Calculated properties

RbLaS2 (R-3m); PBEsol+D3; elastic Debye temperature θ_D: 256.8 K
PbBi₂O₆ (P3̄1m); r2SCAN; elastic Debye temperature θ_D: 277.9 K